{"compound": "NiRuZrSi2", "space_group": "I-4m2", "system": "(1 0 0) surface plane, 3.8 Å thick", "method": "r2SCAN+rVV10", "remark": "doubtful: it includes the strain energy of another functional's geometry", "surface formation energy [J/m2]": 2.40}
{"compound": "β-NbNO", "system": "(0 0 1) surface plane, 5.1 Å thick", "method": "DFT-PBEsol", "surface formation energy [J/m2]": 1.48}